[r²SCAN+rVV10] freestanding (011)-oriented antipolar Pbca Hf0.5Zr0.5O2 thin film with a thickness of 8 cation layers, indexed using lattice parameters 10.0, 5.2 and 5.1 Å, alternating planes of hafnium and zirconium, uptake of 6 H2O per 73 Å² cell on each face (remark: not checked against measurements; some molecules are loosely bound and turn easily; sensitive to the arrangement of H): mean bond length of H2O bound to 1 cation (at the face with the lower vacuum level) = 2.30 Å, mean Bader charge of H2O bound to 1 cation (at the face with the lower vacuum level) = 0.01 e